Computed values

Q: What does harmonic transition-state theory on RPBE//rev-vdW-DF2 give for the reaction CHCHCO* + O* → CCHCO* + OH* on Ni(111)?
A: The log10 of the forward rate constant in s⁻¹ (200 °C, per site at unit coverages) is -0.3, the log10 of the forward rate constant in s⁻¹ (300 °C, per site at unit coverages) is 2.0, the log10 of the forward rate constant in s⁻¹ (400 °C, per site at unit coverages) is 3.7 and the log10 of the backward rate constant in s⁻¹ (300 °C, per site at unit coverages) is 4.7.

Task: estimate the CCSD(T)//ωB97X-D3(BJ) result for gaseous BF2Br (name: bromodifluoroborane).
Answer: vertical ionization energy 11.79 eV and adiabatic ionization energy 11.43 eV

Q: What does r2SCAN give for a Zn atom (bonded to 4 O at 1.97 to 2.10 Å) in amorphous gallium-zinc oxide (5:1 Ga:Zn) (quenched, defect-free, sample ID 2) (remark: such values missed their lab check; a learned potential made the glass)?
A: The quadrupole coupling C_Q of ⁶⁷Zn is 16.6 MHz and the field-gradient asymmetry η is 0.18.

Q: What does RPBE//r2SCAN+rVV10 give for the reaction Ca* + 2 F* + Al(CH3)3(g) → Ca vacancy + CaF(CH3)(g) + AlF(CH3)2(g) at a top Ca atom (originally bonded to 7 F) on CaF2(111) (1.52 nm² cell) (remark: r2SCAN+rVV10 missed its lab check on which materials etch)?
A: The overall reaction energy per atom removed is 5.34 eV.

Q: What does r2SCAN+rVV10 with PBEsol's Born charges and ε∞ give for the Ruddlesden-Popper phase Sr₄Ti₃O₁₀ ((001) film clamped to the lattice of SrVO3, space group Cmce, the ideal Ruddlesden-Popper cell's axes a ≤ b, single domain at 0 K and fixed strain) (remark: this method missed its lab check)?
A: The mean static permittivity is 71.1, the static permittivity normal to the film is 50.3, the static permittivity along a is 81.4, the static permittivity along b is 81.4 and the static permittivity along c is 50.3.

Task: estimate the CCSD(T)//ωB97X-D3(BJ) result for the gas-phase ion-pair formation e⁻ + PMe2(SMe) → PMe(SMe)⁺ + CH3⁻ + e⁻ (remark: not checked against measurements).
Answer: thermochemical threshold energy at 0 K 9.94 eV

Task: estimate the r2SCAN ΔSCF on r2SCAN+rVV10 geometries result for a surface Zn atom (bonded to 4 O; 1.3 Å below the adsorbate-free surface's top heavy atom; one of 2 alike) beside intact adsorbed MeOH on hydroxylated wurtzite ZnO(0001), with 5.6 bridging OH per nm² (coverage 0.92 per nm²) (remark: the slab has an unscreened polarization field; the slab's own field lowers the top's lines by roughly 0.2 eV against the substrate's; a bond of the surface opens).
Answer: core-level Zn 2p3/2 binding-energy shift (relative to the substrate's own line) 0.29 eV and initial-state part of the Zn 2p3/2 shift (relative to the substrate's own line) 0.13 eV

Task: estimate the r2SCAN+rVV10 result for aniline adsorbed on clean W(110) surface (1.13 nm² periodic slab model).
Answer: change in the cell's dipole moment on adsorption (positive if its positive end points outward) 0.80 e Å, change in work function on adsorption -1.30 eV, zero-point correction to the adsorption energy -0.07 eV and harmonic entropy of adsorption (250 °C, 1 bar) -217 J/(mol K)